Calculated properties

hexagonal Pt₂B (P6₃/mmc), strained +1.12% in shear between [0001] and [112̄0] | HSE06 hybrid DFT | theoretical band gap: 0.00 eV
cubic SnMg₆O₈ (Fm3̄m) | TASK (remark: doubtful) | hole mass (harmonic mean over directions): 1.465 m_e
rhombohedral SnCdLi₂Br₆ (R3), +1.5% equibiaxial strain in (101̄0), other strain components zero | M06-SX | theoretical band gap: 3.60 eV
rhombohedral Co₅FeTe₆ (R3̄) | HSE06 hybrid DFT | formation energy: 0.16 eV per atom